Calculated properties

A neutral carbon vacancy defect (Vac_{C}) in Zr2ScCN2 (P3m1, #156) (24-atom cell) was studied in DFT-PBEsol, where its mean radial displacement of the defect's first coordination shell (positive outward) equals 0.084 Å and its largest host-atom relaxation distance equals 0.091 Å.
Within PBE+D3(BJ), a neutral niobium-on-tungsten antisite defect (Nb_{W}) in WNbS4 (P-6m2, #187) (24-atom cell) is found to have a mean radial displacement of the defect's first coordination shell (positive outward) of 0.028 Å and a largest host-atom relaxation distance of 0.030 Å.
A neutral aluminum-on-zinc antisite defect (Al_{Zn}) in AlZn (R-3m, #166) (50-atom cell) was studied in DFT-PBE, where its mean radial displacement of the defect's first coordination shell (positive outward) equals 0.008 Å and its largest host-atom relaxation distance equals 0.029 Å.
A neutral selenium vacancy defect (Vac_{Se}) (site 1 of 2) in Mo2SSe2Te (P3m1, #156) (24-atom cell) was studied in PBE+D3(BJ), where its mean radial displacement of the defect's first coordination shell (positive outward) equals -0.040 Å and its largest host-atom relaxation distance equals 0.053 Å.